Compound, System, Method, Remark, Result
amorphous Si3N4 slab bearing 4.3 NH2 and 4.3 NH per square nanometer of surface, "etch step (*N)2(*NH)SiF + HCl(g) → (*N)(*NH)SiClF + *NH (HCl breaking the Si-N back bond (to *N)), Si site, starting coordination 1 F (1.61 Å) + 3 N (1.70, 1.78, 1.82 Å), rupture of the 1.78 Å bond, lateral cell area 1.16 nm²", r2SCAN+rVV10, "this method missed its lab check on barriers; a higher saddle may lie on the way; a proton is already shared or passed in the adsorbed state; its edge-sharing tetrahedra may be unusually reactive; one patch of a glass that a learned potential made; one site of one small amorphous model; the saddle covers only part of the step; the surface is metastable, as it has a lower form", activation energy from the adsorbed state 1.41 eV
"SiO2(101) (α-cristobalite, 4.9 single silanols/nm²)", "reaction O-H* + Sn(OMe)4 → O-Sn(OMe)3* + MeOH (first ligand exchange), A_cell = 1.63 nm²", HSE06-D3(BJ)//r2SCAN+rVV10, r2SCAN+rVV10 missed its lab check on barriers, "activation energy from the adsorbed state 0.42 eV; transition-state energy relative to the separated reactants -1.17 eV; reverse activation barrier Ea,r with respect to the adsorbed products 0.53 eV; effective barrier with desorption included (largest climb from any state to a later one along the reaction path) 0.69 eV"
otherwise H-covered Ge(001)-2×1, "reaction CH3* + H* → CH4(g) (recombinative desorption) at neighbouring atoms of two dimers in one row (Ge-CH3 and Ge-H), 2.56 nm² cell", HSE06-D3(BJ)//r2SCAN+rVV10 with a ωB97M-V cluster correction, r2SCAN+rVV10 missed its lab check on barriers, "activation energy Ea 2.94 eV; Eb,rev referenced to the adsorbed products 1.70 eV"
Si(110) with a single hydrogen atom chemisorbed on each first-layer silicon atom, "etch step (*Si)(*SiH)2Si• + CF3I(g) → (*Si)(*SiH)2SiI + CF3(g) (the dangling bond taking I from CF3I), A_cell = 1.25 nm²", r2SCAN+rVV10, this method missed its lab check on barriers; a barrierless path may exist; semilocal DFT tends to lower or remove radicals' barriers; the saddle may be that of another motion, "activation energy from the adsorbed state 0.03 eV; transition-state energy relative to the separated reactants -0.24 eV; reverse activation barrier with respect to the adsorbed final state 0.52 eV; effective barrier (largest energy rise from an earlier to a later state along the pathway, including desorption) 0.16 eV"
(2×1)-reconstructed Si0.5Ge0.5(100) surface with each dimer atom terminated by one hydrogen atom, "etch step (*Ge)(*Si)GeF2 + HF(g) → (*Ge)GeF3 + *SiH (HF breaking the Ge-Si back bond; once the site has reacted with 1 HF), Ge with initial-state bonds to F at 1.75 and 1.77 Å, to Si at 2.39 Å and to Ge at 2.43 Å, 2.39 Å bond cleaving, in a 1.22 nm² cell", HSE06-D3(BJ)//r2SCAN+rVV10 with a ωB97M-V cluster correction, r2SCAN+rVV10 missed its lab check on barriers; one random arrangement of the alloy, activation energy from the adsorbed state 2.20 eV; transition-state energy relative to the separated reactants 1.81 eV; activation energy of the reverse reaction 2.09 eV
"hydroxylated HfO2(001) of the monoclinic phase, with 7.6 bridging OH groups per nm²", "reaction O-H* + SiH2(NEt2)2 → O-SiH2(NEt2)* + HNEt2 (first ligand exchange), A_cell = 1.06 nm²", RPBE//r2SCAN+rVV10, r2SCAN+rVV10 missed its lab check on barriers; crowded by its periodic images, "E_act, referenced to the start of the path 0.31 eV; transition-state energy relative to the separated reactants 0.95 eV; reverse barrier (from the adsorbed state) 0.15 eV"
adsorbate-free NiO(100), "ligand transfer O* + CCl4 → O-CCl3* + Cl*, which hands Cl to a top Ni atom (originally bonded to 5 O), 1.38 nm² slab cell", rev-vdW-DF2//r2SCAN+rVV10, not checked against measurements; a spin crossing wasn't calculated; its electronic state is in doubt; other bonds change too, "activation energy barrier, intermediate as reference 1.51 eV; transition-state energy relative to the separated reactants -0.14 eV; Ea,rev 2.54 eV; highest overall barrier between any state and a later state on the energy profile 1.51 eV"
"NH2/OH/NH-terminated a-Si2N2O (1.7, 3.4 and 3.4 groups/nm², respectively)", "etch step (*O)Si(OH)3 + H2O(g) → *OH + Si(OH)4(g) (H2O breaking the last Si-O back bond, with a neighbouring group of the surface as the proton's relay; once the site has reacted with 2 H2O), scission of the 1.62 Å bond at the Si with starting Si-O bonds of 1.62, 1.62, 1.63 and 1.63 Å, in-plane cell area 1.18 nm²", rev-vdW-DF2//r2SCAN+rVV10, "r2SCAN+rVV10 missed its lab check on barriers; its edge-sharing tetrahedra may be unusually reactive; one patch of a glass that a learned potential made; one site of one small amorphous model; the surface is metastable, as it has a lower form", "activation energy from the adsorbed state 1.33 eV; transition-state energy relative to the separated reactants 0.86 eV; reverse activation barrier with respect to the adsorbed final state 1.01 eV; effective barrier (largest energy rise from an earlier to a later state along the pathway, including desorption) 1.43 eV"
"hydroxylated α-Al2O3(0001), with 15.3 bridging OH per nm²", "reaction O-H* + (O)2SiH(NMe2)* → (O)3SiH* + HNMe2 (later ligand exchange; following O-H* + SiH(NMe2)3 → O-SiH(NMe2)2* + HNMe2 and then O-H* + O-SiH(NMe2)2* → (O)2SiH(NMe2)* + HNMe2; the grafted Si is bonded to two O of the surface), 1.37 nm² cell", r2SCAN+rVV10, this method missed its lab check on barriers; a higher saddle may lie on the way, Ea 0.80 eV